According to PBEsol on HSE06 geometries, Si on Zn's site next to a vacancy of Zn in wurtzite ZnO (P63mc) (charge +2, spin 1, about Cs symmetry, nucleus: Zn with 4 O at 1.93 to 2.01 Å, 2.01 Å from the atom with the most spin, mean of 2 alike) (remark: the isotropic part lacks core polarization) has an a_iso(⁶⁷Zn) of -7.55 MHz and a ⁶⁷Zn dipolar hyperfine coupling T (A∥ = a_iso + 2T) of 1.16 MHz.
According to HSE06, N on O's site next to Zn on Ga's site in InGaZnO4 (P2/m) (Ga and Zn ordered in rows, charge +3, spin 1/2, on the O site with 1 Ga and 3 In at a mean 2.15 Å, about C1 symmetry, nucleus: Zn with 4 O at 1.94 to 2.19 Å, 3.01 Å from the atom with the most spin) (remark: the isotropic part lacks core polarization) has an a_iso(⁶⁷Zn) of 12.0 MHz and a ⁶⁷Zn dipolar hyperfine coupling T (A∥ = a_iso + 2T) of 1.39 MHz.